Simulation summary

At the WC level, CdV2Se4 in Fd-3m (on the lattice of CdCr2Se4) shows an electronic density of states near the Fermi level (within about 0.4 eV) of 0.822 states/eV per atom, a DOS spin polarization near EF of 98.82 % and a largest single-site spin moment (m_max) of 2.128 Bohr magnetons. According to GGA-PBE, CrVS4 in Imma (at 2 GPa) has an electronic density of states near the Fermi level (within about 0.4 eV) of 0.613 states/eV per atom, a DOS spin polarization near EF of 16.31 % and a largest single-site spin moment (m_max) of 2.135 Bohr magnetons. According to rev-vdW-DF2, NbMo3Te8 in P-6m2, No. 187 has an electronic density of states near the Fermi level (within about 0.4 eV) of 0.281 states/eV per atom. At the r²SCAN level, PbSiGe2 in P-4m2, No. 115 (P222 site ordering) shows an electronic density of states near the Fermi level (within about 0.4 eV) of 0.088 states/eV per atom. At the GGA-PBEsol level, TaW3Mo2N6 in P3m1, No. 156 (under biaxial strain of -0.8% in the (0001) plane) shows an electronic density of states near the Fermi level (within about 0.4 eV) of 0.479 states/eV per atom, an E_strained − E_unstrained of 2.999 meV atom⁻¹ and an average in-plane stress (σxx + σyy)/2 (tensile > 0) of -5.789 GPa. At the GGA-PBEsol level, Mn in P4132 shows an electronic density of states near the Fermi level (within about 0.4 eV) of 1.472 states/eV per atom. At the GGA-PBE level, hollandite-type KIr4O8 in I4/m, No. 87 (ε_[001] = -1%, uniaxial) (remark: doubtful: the average over energy may be far from the value at the Fermi level itself, and can even change the other way) shows an electronic density of states near the Fermi level (within about 0.4 eV) of 0.537 states/eV per atom. According to r2SCAN+D3(BJ), NbMo2TaS8 in P-6m2, No. 187 (P = 4 GPa) (remark: doubtful) has an electronic density of states near the Fermi level (within about 0.4 eV) of 0.331 states/eV per atom.